Computed values

[PBEsol] SnSiO4 (No. 14), (010) surface plane, 9.1 Å thin film: ionization potential (IP) = 7.8 eV
[HSE06@PBE] α-NaFeO2-type KBiS2, (10-10) surface plane, 7.2 Å thin film: ionization potential (IP) = 5.1 eV